First-principles data

When dissociative ionization of gaseous CHFClBr into CHFBr + Cl⁺ + 2 e⁻ by electron impact is calculated with ωB97M-V//ωB97X-D3(BJ), the reaction threshold energy from thermochemistry at 0 K is 16.46 eV. We ran B2GP-PLYP-D3(BJ)//ωB97X-D3(BJ) on the gas-phase dissociative electron attachment e⁻ + BCl2(NHtBu) → BCl2⁻ + NHtBu (remark: not checked against measurements) and found that its reaction threshold energy from thermochemistry at 0 K is 4.32 eV.